Q: What does r2SCAN+U give for double perovskite Sr₂CoUO₆?
A: The shear modulus G is 50 GPa and the modulus of elasticity in tension is 132 GPa.